Crystal; Symmetry; Case; Functional; Remark; Result
MgZnO2 (Pmc21) with Zr on 6.25% of the Zn sites (1.3×10²¹ cm⁻³); -; ordered alloy, periodic array of neutral dopants, at the undoped r2SCAN lattice, no spin-orbit coupling; TASK on r2SCAN geometries; "not checked against measurements; one dopant per cell can't show mixed charge states"; no. of free carriers per dopant (host conduction or valence band) 0.00
BiSbTe3; P2/m, No. 10; Pd incorporated on the Bi sublattice, ordered alloy; r2SCAN+rVV10; the spin is unsure; "unpaired electron number in the q = 0 state 1; unpaired electron number in the q = -1 state 0.0; unpaired electron number in the q = -3 state 0.0; Pd local moment for q = 0 (PAW sphere) 0.27 μ_B"
c-boron nitride; -; Cr incorporated on the B sublattice, charge -2, spin 5/2, about Td symmetry, nucleus: N with 4 B at 1.55 to 1.59 Å, 3.0 Å from the atom with the most spin, mean of 12 alike; HSE06; -; "smallest-magnitude principal value of the ¹⁴N hyperfine tensor 1.44 MHz; ¹⁴N HFC principal value Aii (second largest in magnitude) 1.44 MHz; principal ¹⁴N hyperfine coupling constant of largest magnitude 2.10 MHz; core contribution to A_iso(¹⁴N) -0.03 MHz"
amorphous mixed oxide of indium, gallium and zinc in the atomic proportions 2:1:3; -; "O atom (bonded to 1 In, 1 Ga and 2 Zn; 2.86 Å from the defect) at interstitial H (charge -1; as H on metal; nearest metals In at 1.8 Å, Ga at 1.9 Å, Zn at 2.5 Å, Zn at 3.2 Å and In at 3.3 Å)"; r²SCAN; "not checked against measurements; a learned potential made the glass; usually not the lowest form at this charge; includes a lasting rearrangement of the glass; without the cell's charged background, about 0.2 eV higher per unit of positive charge; with the core hole its sign may differ"; "initial-state ΔBE(O 1s) vs. the O mean in the defect-free film 0.24 eV; O 1s binding energy shift in the initial-state approximation, relative to the same atom without the defect 0.00 eV"
transition state of the gas-phase oxidative addition Rh(hfac)(CO)2 + Si2H6 → Rh(SiH3)2(hfac)(CO)2; -; "singlet path; hfac: hexafluoroacetylacetonate"; ωB97X-D3(BJ); -; "r_Si–Si (bond being broken) 2.44 Å; Mayer bond order (MBO) of the Si–Si bond being broken 0.74; interatomic distance of the shorter forming Rh-Si bond 2.63 Å; shorter forming Rh-Si bond, Mayer bond order 0.40; longer forming Rh-Si bond length 2.79 Å; B_Mayer(Rh–Si) for the longer forming bond 0.32"
gaseous RuOCl2; -; name: dichlorooxoruthenium; binary-encounter-Bethe (BEB) theory on G0W0 levels//ωB97X-D3(BJ); "not checked against measurements; a ground state's spin is unsure"; "total electron ionization cross section at 100 eV 12.9 Å²; total electron ionization cross section at 200 eV 10.4 Å²; total electron ionization cross section at 500 eV 6.22 Å²; total electron ionization cross section at 1000 eV 3.79 Å²"
amorphous Si3N4 slab bearing 4.3 NH2 and 4.3 NH per square nanometer of surface; -; gain peak (mostly the symmetric C-H stretch of CH3 bonded to N) in the infrared difference spectrum (after less before, reacting groups only, field normal to the surface, 20 cm-1 line width) of the step N-H* + Hf(NMe2)4 → N-Hf(NMe2)3* + HNMe2, A_cell = 1.2 nm²; r2SCAN+rVV10; "such values missed their lab check in r2SCAN+rVV10; one small patch, and a learned potential made the glass; the product may have lower forms"; harm. freq. 2916 cm-1
Hf in place of one Al atom 4.2 Å below the Al/Ru-terminated RuAl(110) surface; -; -; RPBE on rescaled rev-vdW-DF2 geometries; the same calculation in rev-vdW-DF2 missed its lab check on pure metals; Hf-for-Al substitution energy vs. solid hafnium and aluminum -0.34 eV
amorphous mixed oxide of indium, gallium and zinc in the atomic proportions 3:2:1; -; "O atom (bonded to 2 In and 1 Ga; 2.46 Å from the defect) at an O vacancy holding one H (charge -1; as H on metal; the missing O was bonded to 3 In; nearest metals In at 1.9 Å, In at 2.0 Å, In at 2.4 Å, In at 3.0 Å and Ga at 3.5 Å)"; r²SCAN; "not checked against measurements; a learned potential made the glass; metals trap two of the electrons, and in HSE06 such forms are almost never as stable as charge +1; without the cell's charged background, about 0.2 eV higher per unit of positive charge; with the core hole its sign may differ"; "initial-state ΔBE(O 1s) vs. the O mean in the defect-free film -0.01 eV; O 1s binding energy shift in the initial-state approximation, relative to the same atom without the defect 0.01 eV"
elementary step HCHO* → CH2* + O* on Rh(111) precovered with 1.9 cyclopentadienyl groups per nm²; -; lateral cell area: 1.57 nm²; harmonic transition-state theory on r2SCAN+rVV10//rev-vdW-DF2; "the same calculation in rev-vdW-DF2 missed its lab check on clean surfaces' barriers; any barrier to entering the layer is left out; the slab's lower magnetic state isn't used"; log10 γ (reaction probability per gas-phase collision with the surface, no blocking by the layer, 300 °C) -1.9
Sr adatom on free-standing 1L 1H-TaS2 with one top-face S atom exchanged for O; -; -; RPBE on rev-vdW-DF2 geometries; not checked against measurements; "penetration barrier from above, relative to the landing site 3.59 eV; penetration barrier from below, relative to the landing site 3.11 eV"
clean TiN(100) surface after uptake of 8.4 S atoms/nm²; -; reaction 1/2 S2(g) → S(surface), A = 0.71 nm² per surface cell; rev-vdW-DF2//r2SCAN+rVV10; "not checked against measurements; a rebuilt layer, which a real surface needn't reach; the slab may be too thin"; "average ΔE of reaction over the coverage range from zero to the present coverage -1.15 eV; mean reaction energy between 5.6 nm⁻² and this coverage -0.85 eV"